{"formula": "alpha-potassium hydrogen fluoride(100)", "case": "10.9-Å-thick slab", "xc": "DFT (r2SCAN)", "electron affinity [eV]": 0.86}
{"formula": "BaN2", "sg": "C2/c", "case": "(010) surface, 8.7 Å film", "xc": "MACE-MPA-0 (machine-learned potential)", "surface energy [J/m2]": 0.43}
{"formula": "orthorhombic TiGeSi(100)", "sg": "Fdd2, orthorhombic", "case": "6.1-Å-thick slab", "xc": "DFT (r2SCAN)", "remark": "doubtful: it includes the strain energy of another functional's geometry", "surface energy [J/m2]": 1.88}
{"formula": "MgY2C2", "sg": "P-6m2", "case": "(11-20) surface, 3.7 Å film", "xc": "PET-OMat-S (machine-learned potential)", "surface energy [J/m2]": 0.68}